{"formula": "CaLaAgGa", "sg": "F-43m", "xc": "r2SCAN", "free-carrier plasma frequency [eV]": 4.21, "root-mean-square Fermi velocity [×10⁵ m/s]": 4.95, "interconnect figure of merit ρλ [×10⁻¹⁶ Ω m²]": 15.1}
{"formula": "Y10Si6B", "sg": "P-31m", "xc": "r2SCAN", "free-carrier plasma frequency [eV]": 1.41, "root-mean-square Fermi velocity [×10⁵ m/s]": 1.97, "interconnect figure of merit ρλ [×10⁻¹⁶ Ω m²]": 54.6, "min. plasma freq. [eV]": 1.19, "maximum Drude plasma frequency [eV]": 1.78, "best-axis ρλ [×10⁻¹⁶ Ω m²]": 35.7}
{"formula": "Y6AsN2S2", "sg": "C2/m", "xc": "r2SCAN", "free-carrier plasma frequency [eV]": 2.98, "root-mean-square Fermi velocity [×10⁵ m/s]": 4.26, "interconnect figure of merit ρλ [×10⁻¹⁶ Ω m²]": 25.7, "min. plasma freq. [eV]": 2.46, "maximum Drude plasma frequency [eV]": 3.45, "best-axis ρλ [×10⁻¹⁶ Ω m²]": 20.3}
{"formula": "La2MoN3", "sg": "Immm", "xc": "r2SCAN", "free-carrier plasma frequency [eV]": 3.44, "root-mean-square Fermi velocity [×10⁵ m/s]": 4.08, "interconnect figure of merit ρλ [×10⁻¹⁶ Ω m²]": 19.4, "min. plasma freq. [eV]": 2.22, "maximum Drude plasma frequency [eV]": 4.28, "best-axis ρλ [×10⁻¹⁶ Ω m²]": 14.2}
{"formula": "SrCu9Ga4", "sg": "I4/mcm", "xc": "r2SCAN", "free-carrier plasma frequency [eV]": 4.19, "root-mean-square Fermi velocity [×10⁵ m/s]": 4.63, "interconnect figure of merit ρλ [×10⁻¹⁶ Ω m²]": 14.2, "min. plasma freq. [eV]": 3.94, "maximum Drude plasma frequency [eV]": 4.65, "best-axis ρλ [×10⁻¹⁶ Ω m²]": 12.4}
{"formula": "Y2Al3", "sg": "Immm", "xc": "r2SCAN", "free-carrier plasma frequency [eV]": 4.11, "root-mean-square Fermi velocity [×10⁵ m/s]": 5.02, "interconnect figure of merit ρλ [×10⁻¹⁶ Ω m²]": 15.9, "min. plasma freq. [eV]": 2.57, "maximum Drude plasma frequency [eV]": 4.94, "best-axis ρλ [×10⁻¹⁶ Ω m²]": 11.0}
{"formula": "Ca5Mg2", "sg": "R-3m", "xc": "r2SCAN", "free-carrier plasma frequency [eV]": 3.37, "root-mean-square Fermi velocity [×10⁵ m/s]": 4.31, "interconnect figure of merit ρλ [×10⁻¹⁶ Ω m²]": 20.4, "min. plasma freq. [eV]": 3.15, "maximum Drude plasma frequency [eV]": 3.76, "best-axis ρλ [×10⁻¹⁶ Ω m²]": 18.1}
{"formula": "La2RhGe6", "sg": "P-3m1", "xc": "r2SCAN", "free-carrier plasma frequency [eV]": 4.34, "root-mean-square Fermi velocity [×10⁵ m/s]": 7.04, "interconnect figure of merit ρλ [×10⁻¹⁶ Ω m²]": 19.5, "min. plasma freq. [eV]": 3.65, "maximum Drude plasma frequency [eV]": 4.64, "best-axis ρλ [×10⁻¹⁶ Ω m²]": 17.6}
{"formula": "TiVMoPt", "sg": "F-43m", "xc": "r2SCAN", "free-carrier plasma frequency [eV]": 3.29, "root-mean-square Fermi velocity [×10⁵ m/s]": 2.19, "interconnect figure of merit ρλ [×10⁻¹⁶ Ω m²]": 11.8, "spin polarization of the current [%]": 24}
{"formula": "CoTi2S4", "sg": "C2/m", "xc": "r2SCAN", "free-carrier plasma frequency [eV]": 2.13, "root-mean-square Fermi velocity [×10⁵ m/s]": 2.79, "interconnect figure of merit ρλ [×10⁻¹⁶ Ω m²]": 31.5, "min. plasma freq. [eV]": 1.23, "maximum Drude plasma frequency [eV]": 2.62, "best-axis ρλ [×10⁻¹⁶ Ω m²]": 21.8}
{"formula": "Hf3Ti4As4", "sg": "Immm", "xc": "r2SCAN", "free-carrier plasma frequency [eV]": 2.99, "root-mean-square Fermi velocity [×10⁵ m/s]": 3.50, "interconnect figure of merit ρλ [×10⁻¹⁶ Ω m²]": 20.1, "min. plasma freq. [eV]": 2.68, "maximum Drude plasma frequency [eV]": 3.19, "best-axis ρλ [×10⁻¹⁶ Ω m²]": 16.8}
{"formula": "Sr2Ag2Zn", "sg": "C2/m", "xc": "r2SCAN", "free-carrier plasma frequency [eV]": 3.28, "root-mean-square Fermi velocity [×10⁵ m/s]": 4.98, "interconnect figure of merit ρλ [×10⁻¹⁶ Ω m²]": 24.2, "min. plasma freq. [eV]": 2.77, "maximum Drude plasma frequency [eV]": 3.87, "best-axis ρλ [×10⁻¹⁶ Ω m²]": 17.9}
{"formula": "Eu2Co(SO4)2(TeO3)2", "sg": "P-1", "xc": "r2SCAN+U", "free-carrier plasma frequency [eV]": 0.39, "root-mean-square Fermi velocity [×10⁵ m/s]": 0.47, "interconnect figure of merit ρλ [×10⁻¹⁶ Ω m²]": 192, "min. plasma freq. [eV]": 0.14, "maximum Drude plasma frequency [eV]": 0.64, "best-axis ρλ [×10⁻¹⁶ Ω m²]": 86.9}
{"formula": "HfAu6Zn", "sg": "C2/m", "xc": "r2SCAN", "free-carrier plasma frequency [eV]": 4.33, "root-mean-square Fermi velocity [×10⁵ m/s]": 6.46, "interconnect figure of merit ρλ [×10⁻¹⁶ Ω m²]": 18.2, "min. plasma freq. [eV]": 3.38, "maximum Drude plasma frequency [eV]": 5.04, "best-axis ρλ [×10⁻¹⁶ Ω m²]": 13.6}
{"formula": "LaAuCd", "sg": "P-62m", "xc": "r2SCAN", "free-carrier plasma frequency [eV]": 3.67, "root-mean-square Fermi velocity [×10⁵ m/s]": 3.90, "interconnect figure of merit ρλ [×10⁻¹⁶ Ω m²]": 15.7, "min. plasma freq. [eV]": 3.36, "maximum Drude plasma frequency [eV]": 4.22, "best-axis ρλ [×10⁻¹⁶ Ω m²]": 11.9}
{"formula": "Ca3Zn8", "sg": "Immm", "xc": "r2SCAN", "free-carrier plasma frequency [eV]": 5.84, "root-mean-square Fermi velocity [×10⁵ m/s]": 7.23, "interconnect figure of merit ρλ [×10⁻¹⁶ Ω m²]": 11.0, "min. plasma freq. [eV]": 4.97, "maximum Drude plasma frequency [eV]": 6.31, "best-axis ρλ [×10⁻¹⁶ Ω m²]": 9.17}
{"formula": "BaAg10Zn2", "sg": "Fmmm", "xc": "r2SCAN", "free-carrier plasma frequency [eV]": 4.87, "root-mean-square Fermi velocity [×10⁵ m/s]": 7.48, "interconnect figure of merit ρλ [×10⁻¹⁶ Ω m²]": 16.5, "min. plasma freq. [eV]": 4.78, "maximum Drude plasma frequency [eV]": 5.00, "best-axis ρλ [×10⁻¹⁶ Ω m²]": 15.8}
{"formula": "Au6ZnGa2", "sg": "C2/m", "xc": "r2SCAN", "free-carrier plasma frequency [eV]": 6.35, "root-mean-square Fermi velocity [×10⁵ m/s]": 9.95, "interconnect figure of merit ρλ [×10⁻¹⁶ Ω m²]": 12.6, "min. plasma freq. [eV]": 5.52, "maximum Drude plasma frequency [eV]": 7.40, "best-axis ρλ [×10⁻¹⁶ Ω m²]": 9.61}
{"formula": "V2Se3", "sg": "P-1", "xc": "r2SCAN", "free-carrier plasma frequency [eV]": 0.70, "root-mean-square Fermi velocity [×10⁵ m/s]": 1.37, "interconnect figure of merit ρλ [×10⁻¹⁶ Ω m²]": 159, "min. plasma freq. [eV]": 0.46, "maximum Drude plasma frequency [eV]": 0.84, "best-axis ρλ [×10⁻¹⁶ Ω m²]": 119}
{"formula": "RuPdGa2", "sg": "Fm-3m", "xc": "r2SCAN", "free-carrier plasma frequency [eV]": 5.35, "root-mean-square Fermi velocity [×10⁵ m/s]": 6.06, "interconnect figure of merit ρλ [×10⁻¹⁶ Ω m²]": 12.5}
{"formula": "CuAl4", "sg": "I4/m", "xc": "r2SCAN", "free-carrier plasma frequency [eV]": 9.71, "root-mean-square Fermi velocity [×10⁵ m/s]": 12.9, "interconnect figure of merit ρλ [×10⁻¹⁶ Ω m²]": 7.14, "min. plasma freq. [eV]": 9.31, "maximum Drude plasma frequency [eV]": 10.45, "best-axis ρλ [×10⁻¹⁶ Ω m²]": 6.22}
{"formula": "Ta2IrTe6", "sg": "C2/m", "xc": "r2SCAN+rVV10", "free-carrier plasma frequency [eV]": 2.81, "root-mean-square Fermi velocity [×10⁵ m/s]": 4.29, "interconnect figure of merit ρλ [×10⁻¹⁶ Ω m²]": 28.0, "min. plasma freq. [eV]": 1.66, "maximum Drude plasma frequency [eV]": 4.00, "best-axis ρλ [×10⁻¹⁶ Ω m²]": 14.1}
{"formula": "TiTa5Mn6", "sg": "Cmmm", "xc": "r2SCAN", "free-carrier plasma frequency [eV]": 4.69, "root-mean-square Fermi velocity [×10⁵ m/s]": 6.03, "interconnect figure of merit ρλ [×10⁻¹⁶ Ω m²]": 14.8, "min. plasma freq. [eV]": 4.45, "maximum Drude plasma frequency [eV]": 4.85, "best-axis ρλ [×10⁻¹⁶ Ω m²]": 14.2}
{"formula": "HfNi6Ga", "sg": "P4/mmm", "xc": "r2SCAN", "free-carrier plasma frequency [eV]": 2.89, "root-mean-square Fermi velocity [×10⁵ m/s]": 2.59, "interconnect figure of merit ρλ [×10⁻¹⁶ Ω m²]": 19.8, "min. plasma freq. [eV]": 2.78, "maximum Drude plasma frequency [eV]": 2.94, "best-axis ρλ [×10⁻¹⁶ Ω m²]": 19.8}